DFT results

HSE06 run on Nb-W-Mn compound Nb5WMn4 in No. 123, (101) surface, film 12.0 angstroms in thickness finished: magnetic moment per atom = 0.4 μB/atom
HSE03 run on W-Co-Ni compound WCoNi2 in No. 139, (100) surface, film 5.2 angstroms in thickness finished: magnetic moment per atom = 0.4 μB/atom
vdW-DF-cx run on Co-Ni compound Co4Ni3 in No. 71, (100) surface, film 4.9 angstroms in thickness finished: magnetic moment per atom = 1.3 μB/atom
r²SCAN+rVV10 run on potassium gold cobalt oxide (K2AuCoO4) in No. 38, (010) surface, film 4.4 angstroms in thickness finished: magnetic moment per atom = 0.2 μB/atom